[r²SCAN+rVV10] MFM capacitor at V = 0 (film: Pca21 Hf₀.₅Zr₀.₅O₂ (001), both electrodes: TiN (111) with Ti termination), 8 cation planes thick, ordered alloy, rock-salt TiN strained to fit the film, abrupt single-domain model, polarization counted from cubic fluorite, with Zr in place of all the outermost cations at its top interface, polarized toward the top interface (remark: not checked against measurements): Pz(mid-film structure) − Pz(cubic fluorite) at zero field = 49.1 μC/cm², D at the film center = 47.8 μC/cm², perpendicular strain ε⊥ at the centre of the film, measured from bulk with the same in-plane lattice = 0.1 %, average out-of-plane polar cation–anion displacement in the bulk = 0.29 Å
[r²SCAN+rVV10] a shorted capacitor of polar (Pca21) ZrO2 (001) between Ti-ended TiN(111) electrodes, 8 cation planes thick, rock-salt TiN strained to fit the film, abrupt single-domain model, polarization counted from cubic fluorite, with 1/2 N added for each outermost cation at its top interface, polarized toward the top interface (remark: not checked against measurements): Pz(mid-film structure) − Pz(cubic fluorite) at zero field = 48.8 μC/cm², D at the film center = 47.7 μC/cm², perpendicular strain ε⊥ at the centre of the film, measured from bulk with the same in-plane lattice = 0.2 %, average out-of-plane polar cation–anion displacement in the bulk = 0.29 Å